First-principles data

YNi6Ge6 (P6/mmm, No. 191) | r2SCAN+rVV10 | theoretical bandgap 0.00 eV
orthorhombic SrSnO3 (Pnma), Lu substituting for Sr, 1 in 8 | HSE06 (remark: doubtful: it includes the strain energy of another functional's geometry) | substitution energy 0.04 eV
K2HgSeTe (P2_1/m, No. 11) | r2SCAN+D3(BJ)-ATM | theoretical bandgap 1.07 eV
HgZn2Te3 (Imm2), (010) surface, 19.7 Å film | HISS+SOC | E_vac − E_VBM 5.40 eV
FrLuS2 (P63/mmc), Hf substituting for Lu, 1 in 8 | HSE06 | theoretical energy separation between the highest filled and lowest empty states 0.000 eV
Ag2HgSiS2Se2 (Fmm2), Te substituting for S, 1 in 8 | B3PW91 | theoretical maximum bandgap in the neighbourhood of the Fermi energy 1.264 eV | theoretical energy separation between the highest filled and lowest empty states 1.264 eV
B20 RuGe (P2_13, No. 198), Mn replacing Ru (MnRu), 1 out of 16 | SCAN+rVV10 (remark: doubtful: it includes the strain energy of another functional's geometry) | substitution energy 0.25 eV
VHf2Se2S4 (C2/m) | HSE06 | highest spin magnetic moment among all atomic sites 1.099 μ_B
CoSn2 (I4/mcm, No. 140), (100) slab, 12.6 Å thick layer | GAM (remark: doubtful: it includes the strain energy of another functional's geometry) | surface formation energy 1.23 J/m2
SrFe2OSe2 (Pmmn, No. 59), S replacing Se (SSe), 1 out of 8 | PBEsol+DMFT (remark: not the ground state) | largest persistent d-electron local moment in the paramagnet 3.794 μ_B | max. instantaneous d moment 3.826 μ_B
Cs2SrZn2Se4 (C2/m, No. 12), (010) slab, 4.2 Å thick layer | WC | E_vac − E_VBM 4.42 eV
Mg3Cd3Zn2Se8 (P-4, No. 81), neutral vacancy on the Cd sublattice (VCd) (site 2 of 2), supercell size: 32 atoms | r2SCAN (remark: doubtful: the moment doesn't fit the electron count, so bands are partly filled on this k-mesh) | total spin moment per cell 1.841 μ_B | highest spin magnetic moment among all atomic sites 0.281 μ_B
Ga2Al (P4/mmm, No. 123) | PBEsol | density of states within about 0.4 eV of the Fermi energy 0.389 states/eV per atom
Zn3CdSSeTe2 (Amm2) | PBEsol | atomic volume 25.7 Å³ per atom
AgBi2Se3Cl (P21/m), S substituting for Cl, 1 in 4 | HSE06 | theoretical maximum bandgap in the neighbourhood of the Fermi energy 1.181 eV | theoretical energy separation between the highest filled and lowest empty states 0.000 eV
Sr2Pt4PdGa3 (P-4m2, No. 115), Si replacing Ga (SiGa) (8-fold site), 1 out of 12 | r2SCAN | cell parameter a 4.214 Å | c-axis length 10.97 Å | average distance from the dopant site to its 8 nearest neighbors 2.846 Å | volumetric strain based on volume per atom -0.164 %